Task: estimate the PET-OMAD-S (machine-learned potential) result for Hg$_7$ZnSe$_3$Te$_5$ (R3m).
Answer: elastic stiffness coefficient c$_{44}$ 11.20 GPa, ν$_{VRH}$ 0.368, aggregate compressional wave velocity V$_P$ 2.827 km s⁻¹, aggregate shear-wave velocity V$_S$ 1.293 km s⁻¹ and elastic-constant Debye temperature T$_D$ 137.3 K

Q: What does MACE-MPA-0 (machine-learned potential) give for Cu$_2$GaInO$_4$ (P$\bar{3}$m1)?
A: The elastic stiffness coefficient c$_{44}$ is 27.30 GPa, the ν$_{VRH}$ is 0.347, the aggregate compressional wave velocity V$_P$ is 5.579 km s⁻¹, the aggregate shear-wave velocity V$_S$ is 2.697 km s⁻¹ and the elastic-constant Debye temperature T$_D$ is 384.4 K.